Computed values

Q: What does DFT (r2SCAN) give for RhPd$_{3}$B$_{2}$ (space group Pm)?
A: The free-carrier plasma energy without interband screening is 5.13 eV, the minimum Drude plasma frequency over polarization directions is 3.57 eV, the α$_{s}$ (opaque sample) is 44 %, the luminous transmittance of a 10 nm thick film is 31 %, the hyperbolic bandwidth is 0.00 eV and the average interband ε₂ between 800 and 2500 nm is 20.

Q: What does DFT (r2SCAN) give for SrInSn$_{2}$ (space group P4/mmm)?
A: The Sr-4d N(E$_{F}$) per eV per Sr atom is 0.45, the In-5s N(E$_{F}$) per eV per In atom is 0.14, the In-5p N(E$_{F}$) per eV per In atom is 0.18, the Sn-5s N(E$_{F}$) per eV per Sn atom is 0.041 and the Sn-5p N(E$_{F}$) per eV per Sn atom is 0.43.

Q: What does DFT (r2SCAN) give for CaThGa3 (space group Cmcm)?
A: The average Bader volume of Ca is 15.7 Å³, the average Bader volume of Th is 25.5 Å³ and the average Bader volume of Ga is 25.7 Å³.

Task: estimate the DFT (r2SCAN) result for Ni$_{3}$Rh$_{2}$Ir$_{2}$ (space group C2/m).
Answer: average net Bader charge per Ni atom 0.22 e, average net Bader charge per Rh atom -0.07 e and average net Bader charge per Ir atom -0.26 e